First-principles data

When KFr₂IBr₂ [#12] is calculated with PBEsol, the ε_∞ (isotropic average) is 2.839 and the static refractive index n(0) averaged over directions is 1.685. When AuCu2VSe4 [P-42m] is calculated with PBEsol (remark: doubtful), the ε_∞ (isotropic average) is 9.313, the mean κ_lat (T = 300 K) is 3.597 W/(m K), the in-plane (⊥ c) lattice thermal conductivity at room temperature is 3.677 W/(m K), the c-axis phonon thermal conductivity κ_ph at room temperature is 3.438 W/(m K), the κ_l,avg (300 K, no isotope scattering) is 3.623 W/(m K) and the static refractive index n(0) averaged over directions is 3.052. We ran r2SCAN on Al₄NP₂As [#25] ([001] axis strained by +1%, remaining dimensions unchanged) (remark: doubtful) and found that its ε_∞ (isotropic average) is 7.675 and its static refractive index n(0) averaged over directions is 2.770. We ran r2SCAN on BaGaAlSe4 [P4/nbm] and found that its ε_∞ (isotropic average) is 5.073, its static refractive index n(0) averaged over directions is 2.252 and its birefringence Δn (n_e − n_o) is 0.195. When Li₅NaH₄At₂ [#21] is calculated with r2SCAN, the ε_∞ (isotropic average) is 4.247 and the static refractive index n(0) averaged over directions is 2.061. When Rb₂I₂BrCl₃ [#160] is calculated with SG4, the ε_∞ (isotropic average) is 3.421, the static refractive index n(0) averaged over directions is 1.849 and the birefringence Δn (n_e − n_o) is 0.504. When calcium metaantimonate (CaSb₂O₆) [#12] is calculated with r2SCAN+D3(BJ)-ATM, the ε_∞ (isotropic average) is 3.474 and the static refractive index n(0) averaged over directions is 1.864. We ran PBEsol on K2MgCdP2 [P-4m2] (remark: doubtful) and found that its ε_∞ (isotropic average) is 7.568, its mean κ_lat (T = 300 K) is 2.791 W/(m K), its in-plane (⊥ c) lattice thermal conductivity at room temperature is 3.541 W/(m K), its c-axis phonon thermal conductivity κ_ph at room temperature is 1.290 W/(m K), its κ_l,avg (300 K, no isotope scattering) is 2.821 W/(m K) and its static refractive index n(0) averaged over directions is 2.751. When Sc₃LuN₄ [#187] is calculated with PBEsol (remark: doubtful), the ε_∞ (isotropic average) is 8.614, the mean κ_lat (T = 300 K) is 29.60 W/(m K), the in-plane (⊥ c) lattice thermal conductivity at room temperature is 27.64 W/(m K), the c-axis phonon thermal conductivity κ_ph at room temperature is 33.52 W/(m K), the κ_l,avg (300 K, no isotope scattering) is 29.61 W/(m K) and the static refractive index n(0) averaged over directions is 2.935. We ran r2SCAN on Sr₆S₅Se [#12] and found that its ε_∞ (isotropic average) is 4.344 and its static refractive index n(0) averaged over directions is 2.084. We ran AM05 on CdCaOSe [#186] (remark: doubtful) and found that its ε_∞ (isotropic average) is 5.849 and its static refractive index n(0) averaged over directions is 2.418. When Sc₂SeS₂ [#43] is calculated with PBEsol (remark: doubtful), the ε_∞ (isotropic average) is 9.310 and the static refractive index n(0) averaged over directions is 3.051. We ran PBEsol on GaYN₂ [#156] (remark: doubtful) and found that its ε_∞ (isotropic average) is 7.386 and its static refractive index n(0) averaged over directions is 2.718. When Ga₃AlO₆ [#7] is calculated with PBEsol, the ε_∞ (isotropic average) is 4.347 and the static refractive index n(0) averaged over directions is 2.085. When HfLa₂CaO₆ [#146] is calculated with EV93, the ε_∞ (isotropic average) is 4.290, the static refractive index n(0) averaged over directions is 2.071 and the birefringence Δn (n_e − n_o) is -0.068. We ran r2SCAN+D4 on Sr₃BaSbBr₅ [#44] (under biaxial strain of -2.4% in the (010) plane, other dimensions fixed) and found that its ε_∞ (isotropic average) is 3.990 and its static refractive index n(0) averaged over directions is 1.997. When scheelite-type LuVO4 [I41/a] is calculated with r2SCAN+D3(BJ), the ε_∞ (isotropic average) is 4.843, the static refractive index n(0) averaged over directions is 2.201 and the birefringence Δn (n_e − n_o) is -0.115. When SrBaNa₂Sb₂ [#115] is calculated with N12 (remark: doubtful), the ε_∞ (isotropic average) is 7.321 and the static refractive index n(0) averaged over directions is 2.706. When Ta₂GaAlCa₂O₁₀ [#5] is calculated with HLE16, the ε_∞ (isotropic average) is 3.711 and the static refractive index n(0) averaged over directions is 1.927. We ran PBEsol on BiBa₂K₂Sb [#115] (biaxially strained by -2.25% in the (100) plane) (remark: doubtful) and found that its ε_∞ (isotropic average) is 6.573 and its static refractive index n(0) averaged over directions is 2.564. When Na₂CsSb [#225] is calculated with SOGGA (remark: doubtful), the ε_∞ (isotropic average) is 10.06 and the static refractive index n(0) averaged over directions is 3.171. When AlGa₂BP₄ [#160] is calculated with r2SCAN (remark: doubtful), the ε_∞ (isotropic average) is 9.082 and the static refractive index n(0) averaged over directions is 3.014. When Ti₂HgZnO₆ [#146] (under uniaxial strain of +2.4% in the [0001] direction) is calculated with r2SCAN+D3(BJ), the ε_∞ (isotropic average) is 5.807, the static refractive index n(0) averaged over directions is 2.410 and the birefringence Δn (n_e − n_o) is -0.158. We ran PBEsol on SrBaH₂N₂ [#38] (remark: doubtful) and found that its ε_∞ (isotropic average) is 4.700 and its static refractive index n(0) averaged over directions is 2.168.